Calculated properties

Compound; Space group; Theory; Formation energy per atom [eV/atom]
ZnInGaTeS3; P1; HSE06 hybrid DFT; -0.72
InB3P2Sb2; C2, no. 5; r²SCAN+rVV10; 0.16